Calculations on Co2ZrV2 (I4/mmm) with DFT-PBEsol yield a volume per atom of 14.3 Å³ per atom.